Mg5/H-Si(111), with one H on every top Si atom, minimum-energy surface-parallel geometry
functional: r2SCAN+rVV10
remark: the flat form may be barely stable, or a saddle
shortest Mg-Mg distance in the cluster: 3.00 angstrom
shortest bond length to surface H: 2.38 angstrom
net Bader charge of the cluster: 1.07 e
m_s of the cluster (Hirshfeld, net): 0.0 μB
E_adh (vs. isolated cluster at its as-adsorbed geometry, positive if bound): 1.11 eV

a 6-atom Mg cluster on W(110), lowest heaped or upright form
functional: r2SCAN+rVV10
shortest Mg-Mg distance in the cluster: 2.91 angstrom
shortest bond length to surface W: 2.80 angstrom
net Bader charge of the cluster: 5.41 e
m_s of the cluster (Hirshfeld, net): 0.0 μB
E_adh (vs. isolated cluster at its as-adsorbed geometry, positive if bound): 11.02 eV

supported Mg_2 cluster on a single layer of WSe2, minimum-energy surface-parallel geometry
functional: r2SCAN+rVV10
shortest Mg-Mg distance in the cluster: 3.13 angstrom
shortest bond length to surface Se: 2.99 angstrom
net Bader charge of the cluster: 1.01 e
m_s of the cluster (Hirshfeld, net): 0.0 μB
E_adh (vs. isolated cluster at its as-adsorbed geometry, positive if bound): 0.81 eV

Mg_2 cluster on the clean distorted cubic TaN(100) surface, minimum-energy surface-parallel geometry
functional: DFT (PBEsol)
remark: a soft, vacancy-free slab, unlike the real crystal
shortest Mg-Mg distance in the cluster: 3.05 angstrom
shortest bond length to surface N: 2.15 angstrom
m_s of the cluster (Hirshfeld, net): 0.0 μB
E_adh (vs. isolated cluster at its as-adsorbed geometry, positive if bound): 2.92 eV

adsorbed magnesium cluster of 2 atoms on graphene, minimum-energy surface-parallel geometry
functional: r2SCAN+rVV10
shortest Mg-Mg distance in the cluster: 2.98 angstrom
shortest bond length to surface C: 2.71 angstrom
m_s of the cluster (Hirshfeld, net): 0.8 μB
E_adh (vs. isolated cluster at its as-adsorbed geometry, positive if bound): 0.36 eV